{"formula": "FrPaF6", "sg": "R-3", "xc": "r²SCAN shifted to the HSE06 gap with spin–orbit coupling", "real part of the refractive index at 589 nm with the electric field perpendicular to c": 1.52, "refractive index for 589 nm light polarised parallel to the c-axis": 1.54}
{"formula": "SrPH", "sg": "P2₁/m, #11", "xc": "r²SCAN shifted to the HSE06 gap", "n(589 nm) at 39° from the a axis": 2.58, "refractive index along the b axis at 589 nm": 2.73, "n (λ = 589 nm, E at 32° to c)": 2.75}
{"formula": "C₁₈H₁₄CuN₈", "sg": "P1̄, #2", "xc": "r²SCAN+rVV10 shifted to the HSE06 gap", "n(589 nm) at 48° from the a axis": 1.62, "n(589 nm) at 43° from the a axis": 1.78, "n (λ = 589 nm, E at 43° to c)": 1.87}
{"formula": "Mn2Zr3Se8", "sg": "C2/m", "xc": "r²SCAN+rVV10 shifted to the HSE06 gap", "n(589 nm) at 8° from the a axis": 3.59, "refractive index along the b axis at 589 nm": 4.04, "refractive index at 589 nm approximately along c*": 4.05}